DFT results

Q: What does r2SCAN+rVV10 give for layered hexagonal (held flat) AlN with Mg on 25% of the cation sites and Hf on 25% of the cation sites (stress-free, one quasi-random Al24Mg12Hf12N48 cell)?
A: The effective coordination number of N is 4.5 and the mean bond length of N is 2.033 Å.

Task: estimate the HSE06 on r2SCAN geometries result for an O atom (bonded to 3 In and 1 Zn at 1.97 to 2.52 Å) in amorphous In-Ga-Zn oxide (In:Ga:Zn = 5:1:3) (defect-free, quenched sample 1) (remark: such values missed their lab check; a learned potential made the glass).
Answer: quadrupole coupling C_Q of ¹⁷O 4.14 MHz

Q: What does r²SCAN give for an O atom (bonded to 1 In and 2 Ga; 3.90 Å from the defect) at interstitial H (charge -1; as H on metal; nearest metals In at 1.7 Å, Zn at 2.8 Å, Ga at 3.6 Å and Ga at 3.8 Å) in underdense amorphous InGaZnO4 of density 4.75 g/cm³ (remark: not checked against measurements; a learned potential made the glass; usually not the lowest form at this charge; without the cell's charged background, about 0.2 eV higher per unit of positive charge; with the core hole its sign may differ)?
A: The initial-state O 1s binding-energy shift (relative to its element's mean in the defect-free film) is 0.11 eV and the initial-state O 1s binding-energy shift (relative to the same atom without the defect) is -0.04 eV.

Q: What does HSE06 give for Y2Ni12As7 (P-6) (at the r2SCAN equilibrium geometry)?
A: The product ρλ of resistivity and mean free path (constant mean free path, along a) is 46.9 ×10⁻¹⁶ Ω m², the product ρλ of resistivity and mean free path (constant mean free path, along c) is 14.0 ×10⁻¹⁶ Ω m² and the product ρλ of resistivity and mean free path (constant mean free path, from the conductivity's mean over directions) is 26.3 ×10⁻¹⁶ Ω m².

Q: What does PBEsol ΔSCF on r2SCAN geometries give for V_{As} in GaAs (charge -1, atom: As with 4 Ga at 2.44 to 2.49 Å, 4.0 Å from the defect) (remark: such values missed their lab check; one k-point can split like atoms by about 0.3 eV)?
A: The core-level As 3d binding-energy shift (relative to the perfect crystal) is -0.37 eV.

Q: What does HSE06-D3//r2SCAN+rVV10 give for OH adsorbed on hydroxylated bixbyite Y2O3(111), with 3.1 bridging OH per nm² (intact molecule, surface coverage 0.52 nm^-2) (remark: not checked against measurements; the program warned about an electronic state; the gap nearly closes, so it's sensitive to the cell and method)?
A: The adsorption energy (negative if bound) is -1.15 eV.

Task: estimate the r2SCAN+rVV10 result for the MoO2Cl2 adsorption complex on Si0.5Ge0.5(100)-(2x1) at an hydrogen coverage of one atom per dimer atom (intact molecule, surface coverage 0.82 nm^-2) (remark: one random arrangement of the alloy; at best metastable, as a reacted form is lower in r2SCAN+rVV10).
Answer: net Bader charge on the adsorbate -0.08 e and vacuum level shift on adsorption 0.09 eV

Task: estimate the PBE0-D3(BJ)//ωB97X-D3(BJ) result for gaseous SeS (name: selenium monosulfide) (remark: this method's mean absolute error is over its lab check's limit).
Answer: adiabatic electron affinity 1.77 eV